Computed values

Compound & Space group & Case & Theory & Remark & Result \\
\hline
Zn2SSe & P-4m2 & +0.75% biaxial strain in the (110) plane & PBE+D3(BJ) & - & mean electron mass 0.14 electron masses \\
Ca2GeO4 & P63mc & - & GGA-PBEsol & without LO-TO splitting & top optical phonon 936 cm⁻¹ \\